Computed values

Within LDA, Y4N3 [No. 139] is found to have an enthalpy of formation of -1.77 eV per atom.

VTaCN [No. 157] was studied in LAK, where its enthalpy of formation equals -0.66 eV per atom.

Pb2F2ClBr [P4mm] was studied in r2SCAN, where its enthalpy of formation equals -1.99 eV per atom.

Within WC, ZrMo2Si6 [No. 21] is found to have an enthalpy of formation of -0.53 eV per atom.